CAM-B3LYP run on LaVO4 (space group I41/a, no. 88) finished: theoretical minimum direct band gap = 8.167 eV
MS-B86bl run on ZrCoNiZn (space group F-43m) finished: volume per atom = 13.7 Å³/atom
PBEsol run on ZnAl2S4 (space group P-42m) finished: one-third of the trace of the high-frequency dielectric tensor = 5.429, directionally averaged long-wavelength refractive index = 2.330, linear birefringence (e-ray index minus o-ray index) = 0.008
SCAN+rVV10 run on Ga2AlBN4 (space group P-42m, no. 111), shear strain of +2.25% between the [100] and [001] directions finished: theoretical band gap = 3.28 eV
r2SCAN run on Rh2PtCuAl4 (space group C222, no. 21) finished: density of electronic states g(E) within roughly 0.2 eV on either side of the Fermi level = 0.291 states/eV per atom
r2SCAN run on Ge2MnTe4 (space group C2/m, no. 12) finished: average distance between Ge and its 6 nearest neighbours = 2.973 Å
B1WC run on Ba3OS2 (space group P-3m1, no. 164) finished: theoretical minimum direct band gap = 3.166 eV
HSE06 run on Rb2NaInBr4 (space group P2/m, no. 10) finished: theoretical minimum direct band gap = 3.792 eV